Calculated properties

r²SCAN predicts that MoPd4Pt3 (Pmmn) has a states at the Fermi level of 0.88 per eV per atom.
r²SCAN predicts that LaYPd2Ga2 intermetallic (P-3m1, #164) has a states at the Fermi level of 0.82 per eV per atom.
r²SCAN predicts that Mn2RuIr intermetallic (P4/mmm, #123) has a states at the Fermi level of 0.70 per eV per atom.
r²SCAN predicts that Ni2Ga intermetallic (C2/m, #12) has a states at the Fermi level of 0.45 per eV per atom.
r²SCAN gives magnesium iridium germanide (MgIrGe) (P-62m, #189) a states at the Fermi level of 0.27 per eV per atom.
r²SCAN gives Sc3NiRh2Ga3 (P-62m) a states at the Fermi level of 0.53 per eV per atom.
r²SCAN+rVV10 gives Ba3Mg2Bi4 intermetallic (C2/m, #12) a states at the Fermi level of 0.13 per eV per atom.
r²SCAN gives Sc6NiPt5 intermetallic (Cmmm, #65) a states at the Fermi level of 0.56 per eV per atom.
r²SCAN predicts that Sr2NiIr2 intermetallic (Immm, #71) has a states at the Fermi level of 0.43 per eV per atom.
r²SCAN predicts that Ca2Ir2InSn3 intermetallic (Cm, #8) has a states at the Fermi level of 0.39 per eV per atom.
r²SCAN+U predicts that nickel manganese tantalum oxide (NiMnTaO6) (P4_2nm, #102) has a states at the Fermi level of 0.048 per eV per atom.
r²SCAN predicts that lanthanum platinum gallium silicide (LaPtGa2Si) (I4mm, #107) has a states at the Fermi level of 0.28 per eV per atom.
r²SCAN gives YMg2Au3 intermetallic (P-3m1, #164) a states at the Fermi level of 0.41 per eV per atom.
r²SCAN+rVV10 predicts that Ba3RhZn intermetallic (Pmmn, #59) has a states at the Fermi level of 1.02 per eV per atom.
r²SCAN predicts that ScMnRh2 intermetallic (P4/mmm, #123) has a states at the Fermi level of 0.36 per eV per atom.
r²SCAN gives zinc aluminum sulfide (Zn3Al9S16) (R3m, #160) a states at the Fermi level of 0.11 per eV per atom.
r²SCAN predicts that Co3PdN (Pm-3m) has a states at the Fermi level of 0.77 per eV per atom.
r²SCAN predicts that Mg8Zn2Sn intermetallic (C2/m, #12) has a states at the Fermi level of 0.33 per eV per atom.
r²SCAN gives Ca3Mg2In (P4/mmm) a states at the Fermi level of 0.59 per eV per atom.
r²SCAN predicts that calcium molybdenum boride (CaMoB4) (P6/mmm, #191) has a states at the Fermi level of 0.19 per eV per atom.
r²SCAN gives TmFe4Al8 intermetallic (I4/mmm, #139) a states at the Fermi level of 0.46 per eV per atom.
r²SCAN predicts that lanthanum scandium aluminum oxide (La2ScAlO) (P4/mmm, #123) has a states at the Fermi level of 1.05 per eV per atom.
r²SCAN gives lanthanum titanium phosphide (La3TiP5) (P6_3/mcm, #193) a states at the Fermi level of 0.24 per eV per atom.
r²SCAN gives barium molybdenum nitride (Ba2MoN3) (Cmce, #64) a states at the Fermi level of 0.37 per eV per atom.
r²SCAN predicts that MgAg2Zn3 intermetallic (C2/m, #12) has a states at the Fermi level of 0.23 per eV per atom.
r²SCAN gives GaZn2SiAs4 (I-42m, #121) a states at the Fermi level of 0.36 per eV per atom.
r²SCAN gives tantalum niobium boride (Ta2Nb3B6) (Cmmm, #65) a states at the Fermi level of 0.24 per eV per atom.
r²SCAN gives praseodymium iron phosphide (PrFe4P12) (Im-3, #204) a states at the Fermi level of 0.37 per eV per atom.
r²SCAN predicts that CaZr2Ir3 intermetallic (P4/mmm, #123) has a states at the Fermi level of 0.51 per eV per atom.
r²SCAN predicts that ScPd intermetallic (Pm-3m, #221) has a states at the Fermi level of 0.60 per eV per atom.
r²SCAN predicts that BaPd3Ag2 (P6/mmm) has a states at the Fermi level of 0.33 per eV per atom.
r²SCAN predicts that iron gallium germanide (FeGaGe) (Fddd, #70) has a states at the Fermi level of 0.39 per eV per atom.